First-principles data

At the PBE+D3(BJ) level, SnZrS2Se2 in Cm, monoclinic (biaxial ε∥ = +2.4%, (100) plane) shows a calculated E_gap of 0.00 eV.